As measured, BiSb (R-3m) has a density of 8.392 g/cm³ (284.15 K, specific gravity of Bi-Sb alloy). At the r2SCAN meta-GGA level, BiSb (Fm-3m) shows a mass density of 8.562 g cm⁻³, an average nearest-neighbor distance of 3.177 Å, an a of 6.354 Å and a shortest distance between bismuth and a neighbouring atom of 3.177 Å.

According to DFT (PBE), Sc2PN (P4/mmm, no. 123) has a mass density of 3.653 g cm⁻³, an average nearest-neighbor distance of 2.477 Å, an a of 3.503 Å, a lattice parameter c of 4.998 Å and a mean distance d_avg of the 6 nearest atoms from the Sc site of 2.484 Å.